Crystal  Space group  System  Functional  Remark  Result
Sc3Ga2AlN6  Cm  -  AM05  -  hole effective mass mh* harmonically averaged over directions 0.810 m_0
HfZr3S8  I-42m  at 0.5 GPa  GFN1-xTB (tight binding)  -  hole effective mass mh* harmonically averaged over directions 1.035 m_0
Pb2ZrTiO6 (lead zirconate titanate 50/50)  P4mm, tetragonal  -3% biaxial strain in the (001) plane, other dimensions held  AM05  -  hole effective mass mh* harmonically averaged over directions 0.452 m_0
WCrO6  Cmm2, orthorhombic  -  DFT (PBEsol)  doubtful  hole effective mass mh* harmonically averaged over directions 1.796 m_0
MgZn2O3  C2/m  -0.8% uniaxial strain along [100]  DFT-LDA  doubtful  hole effective mass mh* harmonically averaged over directions 1.204 m_0
ordered Mg0.5Zn0.5S5  C2/m, monoclinic  -  PBE+D3(BJ)  doubtful  hole effective mass mh* harmonically averaged over directions 1.532 m_0
HgSO4 (mercury(II) sulfate)  F-43m, cubic  -  revPBE  doubtful  hole effective mass mh* harmonically averaged over directions 6.425 m_0
CdAl2Se2Te2  Ama2  C2 order with 50% unlike pairs  optB88-vdW  -  hole effective mass mh* harmonically averaged over directions 0.294 m_0
ordered CdS0.5Se0.5  P-4m2, tetragonal  -  DFT (PBE)  -  hole effective mass mh* harmonically averaged over directions 0.209 m_0
As2SeS2  -  atomically thin sheet, +2% biaxial strain in its plane  DFT (PBE)  -  hole effective mass mh* harmonically averaged over directions 1.023 m_0; strain energy per atom 2.771 meV/atom; average in-plane stress (tensile positive) 0.423 N/m
Li2TaNbO6  R3, rhombohedral  -1.5% biaxial strain in the (0001) plane  DFT (PBE)  -  hole effective mass mh* harmonically averaged over directions 1.855 m_0; strain energy per atom 5.599 meV/atom; mean biaxial stress (tension positive) -4.882 GPa
CaCdS2O8  Amm2, orthorhombic  -  PBEsol+D3(BJ)  doubtful  hole effective mass mh* harmonically averaged over directions 2.774 m_0
MnHfO2Br2  Pmm2, orthorhombic  +2.4% uniaxial strain along [010]  rev-vdW-DF2  doubtful  hole effective mass mh* harmonically averaged over directions 1.890 m_0
Y2AgCuCl8  P-4, tetragonal  -  DFT (PBE)  doubtful  hole effective mass mh* harmonically averaged over directions 9.335 m_0
BaPb2Sn3O9  P4/mmm  +3% biaxial strain in the (001) plane  DFT (PBE)  doubtful  hole effective mass mh* harmonically averaged over directions 1.711 m_0; strain energy per atom 19.97 meV/atom
Sc2YAlO6  P-6m2  -  DFT (PBEsol)  doubtful  hole effective mass mh* harmonically averaged over directions 2.627 m_0
CuAu-ordered GaAlAs2  P-4m2  -1.5% biaxial strain in the (001) plane, other dimensions held  DFT (PBE)  -  hole effective mass mh* harmonically averaged over directions 0.153 m_0; strain energy per atom 5.273 meV/atom; mean biaxial stress (tension positive) -2.374 GPa
Sc2InAlN4  C2/m, monoclinic  +4.5% shear strain between [100] and [010]  DFT (PBE)  -  hole effective mass mh* harmonically averaged over directions 0.619 m_0; strain energy per atom 5.706 meV/atom; shear component of the stress tensor 3.650 GPa
Li2N2S3O3  C2, monoclinic  +2% uniaxial strain along [100], other dimensions held  r2SCAN meta-GGA  doubtful  hole effective mass mh* harmonically averaged over directions 2.086 m_0
Sc2GaAlO6  Cm  +0.75% uniaxial strain along [100]  optB88-vdW  doubtful  hole effective mass mh* harmonically averaged over directions 2.215 m_0
MgZnSn4O10  Amm2  -1% biaxial strain in the (001) plane  r2SCAN meta-GGA  doubtful  hole effective mass mh* harmonically averaged over directions 1.526 m_0
ZnSnO3 (zinc tin trioxide)  R3c, rhombohedral  +3% biaxial strain in the (0001) plane  PBE+D3(BJ)  doubtful  hole effective mass mh* harmonically averaged over directions 2.240 m_0
ordered Ge0.75Si0.25O2  C2/m, monoclinic  -0.8% uniaxial strain along [001]  rev-vdW-DF2  -  hole effective mass mh* harmonically averaged over directions 1.316 m_0
SnGe3Se3Te  Pm, monoclinic  +3.6% shear strain between [100] and [010]  DFT-LDA  doubtful: the gap is so narrow that the bands may be inverted  hole effective mass mh* harmonically averaged over directions 0.268 m_0
Na2O (disodium oxide)  Pnma, orthorhombic  +3% uniaxial strain along [100], other dimensions held  r2SCAN meta-GGA  doubtful  hole effective mass mh* harmonically averaged over directions 1.962 m_0
ordered Hf0.25Ti0.75O2  Cm, monoclinic  -3.6% biaxial strain in the (001) plane, other dimensions held  WC  -  hole effective mass mh* harmonically averaged over directions 2.586 m_0
GeSi2N4  Pm, monoclinic  -1.2% biaxial strain in the (100) plane  DFT-LDA  doubtful  hole effective mass mh* harmonically averaged over directions 1.535 m_0
Ga2AlSbAs2  I-4m2, tetragonal  -  DFT (PBEsol)  doubtful: the gap is so narrow that the bands may be inverted  hole effective mass mh* harmonically averaged over directions 0.069 m_0
ordered In0.4Ga0.6P  C2, monoclinic  on the lattice of In2Ga3As5  DFT (PBE)  doubtful: the gap is so narrow that the bands may be inverted  hole effective mass mh* harmonically averaged over directions 0.051 m_0
BaSrHfSnO6  Pmmm, orthorhombic  +1.6% uniaxial strain along [010]  r2SCAN meta-GGA  doubtful  hole effective mass mh* harmonically averaged over directions 1.210 m_0
In3Al2As3P2  R3m  -  DFT (PBE)  -  hole effective mass mh* harmonically averaged over directions 0.102 m_0
SnSiO4  Pmn21  -0.5% biaxial strain in the (001) plane  vdW-DF-C09  -  hole effective mass mh* harmonically averaged over directions 1.758 m_0; strain energy per atom 0.587 meV/atom; mean biaxial stress (tension positive) -1.870 GPa